Calculated properties

Si(100)(2×1) with two H atoms per dimer (one on each Si), etch step H2O2(g) → H2O (near the surface, with no covalent bond to it) + O (on the site's neighbour Si and a further Si), with the surface's Si-Si and As-Si parted (the first reaction of H2O2 near the Si-Si back bond of (*Si)2(*SiH)SiH; doped with As; As in place of a subsurface Si, two bonds from the site), 1.18 nm² slab model; HSE06-D3(BJ)//r2SCAN+rVV10 (remark: not checked against measurements; a state is metallic, and so sensitive to the k-mesh; for very heavy doping, and the dopant's effect is uncertain by about 0.1 eV; its electronic state is in doubt); ΔE_rxn from isolated reactants to product: -3.94 eV
the reaction Ru(hfac)2(CO)2* → Ru(hfac)(CO)2* + hfac* on Ru(0001), hfac: hexafluoroacetylacetonate; RPBE//rev-vdW-DF2 (remark: this method puts whole depositions too far uphill); ΔE_r (each adsorbed species calculated separately): -1.43 eV
otherwise clean GaAs(001) with the β2(2×4) reconstruction, reaction AsH3(g) + CH3* → AsH2* + CH4(g) (exchange with a surface group; the molecule's H atom bonds to the surface group's C atom, and the rest of the molecule stays on the surface) at a surface Ga atom at the trench's edge, with an H-terminated As neighbour, 2.55 nm² supercell; ωB97M-V//r2SCAN+rVV10 (remark: not checked against measurements); ΔE_rxn from the separated reactants to the separated products: -0.32 eV; ΔE_rxn from the separated reactants to the separated products, at the most favourable site found: -0.90 eV; reaction energy to the adsorbed product state, referenced to the separated reactants, before desorption: -0.60 eV
SiOₓ (amorphous, x = 1.5, cell formula Si₄₄O₆₆), reaction Si-Si + H2 → Si-H + H-Si of one molecule with one Si-Si bond, one site selected for a low-lying transition state, d(Si–Si) = 2.36 Å, attacked Si with 2 O and 2 Si neighbors, leaving Si with 2 O and 2 Si, ∠ at the latter = 97°, 115° and 117° from this bond; rev-vdW-DF2 on r2SCAN+rVV10 geometries (remark: the same calculation in r2SCAN+rVV10 missed its lab check on reaction energies; the glass is a bond-switching model); net reaction energy E_rxn (reference: molecule in vacuum and empty glass matrix, negative values favorable): 0.61 eV
reaction MoO2(acac)2* → MoO2(acac)* + acac* on Mo(111), acac: acetylacetonate; RPBE//rev-vdW-DF2 (remark: this method puts whole depositions too far uphill); ΔE_r (each adsorbed species calculated separately): -0.98 eV
isomerization of the cyclic adsorbate cyclo[CCCHCHCH]* to ring-opened CCHCHCHC* on Ir(100); r2SCAN+rVV10//rev-vdW-DF2 (remark: not checked against measurements); ΔE_r (each adsorbed species calculated separately): -0.50 eV
CH₃C(CH₂)NH(ads) → CH₂C(CH₂)NH(ads) + H(ads) on HfN(100) with mixed Hf/N termination; RPBE//rev-vdW-DF2 (remark: not checked against measurements); ΔE_r (each adsorbed species calculated separately): 0.00 eV
reaction Hf(CH3O)(MeCp)2(CH2)* → Hf(CH3O)(MeCp)2* + CH2* on Si-terminated HfSi(210) (axes b < c < a); r2SCAN+rVV10//rev-vdW-DF2 (remark: this method puts whole depositions too far uphill); ΔE_r (each adsorbed species calculated separately): -0.08 eV
As₂Se₃ (amorphous), reaction Se-Se + H2O → Se-OH + H-Se of one molecule with one Se-Se bond, representative 2.36 Å Se–Se bond, attacked Se with 1 Se + 1 As neighbours, leaving Se with 1 Se + 1 As at 108° to the bond; PBE0-D3(BJ) on r2SCAN+rVV10 geometries (remark: the same calculation in r2SCAN+rVV10 missed its lab check on reaction energies; a learned potential made the glass); net reaction energy E_rxn (reference: molecule in vacuum and empty glass matrix, negative values favorable): 1.23 eV
amorphous SiO₂ with 4.1 × 10¹⁴ OH groups/cm², reaction O-H* + O-GaCl2* → (O)2GaCl* + HCl (later ligand exchange; following O-H* + GaCl3 → O-GaCl2* + HCl; the grafted Ga is bonded to one O and one OH of the surface), lateral cell size 1.45 nm²; r2SCAN+rVV10 (remark: not checked against measurements; one patch of a glass that a learned potential made; other bonds change too); reaction energy to the separated products: 1.92 eV; reaction energy to the adsorbed products, before desorption: 1.09 eV; volatile by-product desorption energy: 0.84 eV
CHOH* → HCO* + H* over the clean Al-terminated D023-ZrAl₃(110) surface; rev-vdW-DF2 (remark: not checked against measurements); ΔE_r (each adsorbed species calculated separately): -0.77 eV
otherwise H-saturated Ge(111), reaction F* + H* → HF(g) (recombinative desorption) at two neighbouring top atoms (Ge-F and Ge-H), lateral cell area of 1.25 nm²; HSE06-D3(BJ)//r2SCAN+rVV10 (remark: not checked against measurements); ΔE_rxn (separated products): 1.93 eV; reaction energy to the adsorbed products, before desorption: 1.56 eV; energy of desorption of the gaseous product: 0.37 eV
SiH₃CH₃(ads) → SiH₂CH₃(ads) + H(ads) on Ti₅Si₃(0001) with mixed Si/Ti termination; r2SCAN+rVV10//rev-vdW-DF2 (remark: not checked against measurements; run without spin, with rev-vdW-DF2's change with spin added; the program warned about an electronic state); ΔE_r (each adsorbed species calculated separately): -1.11 eV
HfAl₂O₅ (amorphous), reaction Hf-O + HCl → Hf-Cl + H-O of one molecule with one Hf-O bond, average of 3 typical bonds; PBE0-D3(BJ) on r2SCAN+rVV10 geometries (remark: the same calculation in r2SCAN+rVV10 missed its lab check on reaction energies; a learned potential made the glass; the search is unsure in glasses with a metal; many such bonds gave no path; at some sites the attacked bond doesn't fully break); net reaction energy E_rxn (reference: molecule in vacuum and empty glass matrix, negative values favorable): 1.45 eV
reaction Al(CH3)(Cp)* → Al(CH3)* + (Cp)* on Al/Cu-terminated η2-CuAl(001) (axes b < c < a); RPBE//rev-vdW-DF2 (remark: this method puts whole depositions too far uphill); ΔE_r (each adsorbed species calculated separately): -0.58 eV
reaction Si2H6* → 2 SiH3* on Ru/Si-terminated CsCl-type RuSi(110) precovered with 3.1 PF3 per nm², lateral cell area: 0.97 nm²; rev-vdW-DF2 (remark: not checked against measurements; an adsorbate has partly split; it may split as it lands); ΔE_r (each adsorbed species calculated separately): -0.31 eV
cyclo[CH(SiI₂)CHCHCHCH]* → cyclo[CH(SiI)CHCHCHCH]* + I* on the Mo/Si-terminated tetragonal MoSi₂(110) surface; optB88-vdW//rev-vdW-DF2 (remark: not checked against measurements); ΔE_r (each adsorbed species calculated separately): -0.21 eV
β-ZrF₄(100) with one additional formula unit of ZrF₄, ligand transfer F* + SiCl4 → Cl* + SiFCl3, which hands Cl to the added Zr atom (originally bonded to 6 F; already with 2 Cl in place of as many F), A = 1.54 nm² per surface cell; HSE06-D3(BJ)//r2SCAN+rVV10 (remark: not checked against measurements; the product has a lower form); ΔE_rxn (separated reactants → separated products): 0.35 eV; ΔE_des of the gaseous product: 0.49 eV
borophosphosilicate glass (BPSG) with 3 B and 2 P atoms per 14 Si atoms (Si₂₈B₆P₄O₇₅ cell), reaction Si-O + H2S → Si-SH + H-O of one molecule with one Si-O bond, r(Si–O) = 1.66 Å, θ(Si–O–P) = 123°, one bond selected for low E_TS, attacked Si CN = 4 (O), leaving O CN = 1 (P) + 1 (Si); r2SCAN on r2SCAN+rVV10 geometries (remark: the same calculation in r2SCAN+rVV10 missed its lab check on reaction energies; the glass is a bond-switching model; other bonds change too; includes a lasting rearrangement of the glass); net reaction energy E_rxn (reference: molecule in vacuum and empty glass matrix, negative values favorable): 0.45 eV
N₂H₄* → NH₂NH* + H* on Rh(111) at a MeCp precoverage of 1.9 nm⁻², lateral cell area: 1.57 nm²; r2SCAN+rVV10//rev-vdW-DF2 (remark: not checked against measurements; the slab's lower magnetic state isn't used); ΔE_r (each adsorbed species calculated separately): -0.53 eV
AlF* and N(CH₃)₂* formation from Al(N(CH₃)₂)F* on the RuAl(110) surface terminated by aluminum and ruthenium; r2SCAN+rVV10//rev-vdW-DF2 (remark: this method puts whole depositions too far uphill; the slab's lower magnetic state isn't used); ΔE_r (each adsorbed species calculated separately): 0.26 eV
reaction Si2H6* → 2 SiH3* on Si-terminated PtSi(011) (axes b < a < c) precovered with 15.8 Si per nm², lateral cell area: 1.58 nm²; RPBE//rev-vdW-DF2 (remark: not checked against measurements; the surface itself rearranges; the layer rearranges into a lower form than its reference; the search may have missed a lower arrangement of the layer); ΔE_r (each adsorbed species calculated separately): -1.31 eV
reaction Al(CH3)3* → Al(CH3)2* + CH3* on Al/Sc-terminated Al3Sc(111) precovered with 2.5 Me-amd per nm², 2.03 nm² cell, Me-amd: N,N'-dimethylacetamidinate; rev-vdW-DF2 (remark: this method puts whole depositions too far uphill; the layer rearranges into a higher form than its reference, and a lower one may exist); ΔE_r (each adsorbed species calculated separately): -0.25 eV
dissociation of adsorbed Al(C₂H₅)₃Cl into adsorbed Al(C₂H₅)₂Cl and C₂H₅ on the (101) surface of θ-CuAl₂, Al/Cu-terminated; RPBE//rev-vdW-DF2 (remark: this method puts whole depositions too far uphill); ΔE_r (each adsorbed species calculated separately): -0.71 eV